Cu2 Hg1 O4 (I4$_1$/a)
functional: DFT (r2SCAN)
m$_h$ (∥ ab): 5.1 mₑ
effective mass of holes in the c direction: 2.7 mₑ

Cl7 In3 Te1 (Cm)
functional: r2SCAN+rVV10
effective mass of holes in the b direction: 0.80 mₑ
hole eff. mass (5° from a): 1.9 mₑ
hole effective mass m$_h$* at 5° from the (001) normal: 4.3 mₑ

HgMnS2 (R-3m)
functional: DFT (r2SCAN)
m$_h$ (∥ ab): 0.30 mₑ
effective mass of holes in the c direction: 0.87 mₑ

B2 Ba1 Li4 N4 (P$\bar{1}$)
functional: DFT (r2SCAN)
effective mass of holes in the b direction: 0.83 mₑ
hole effective mass along the a axis: 1.5 mₑ
hole effective mass m$_h$* at 2° from the (001) normal: 37 mₑ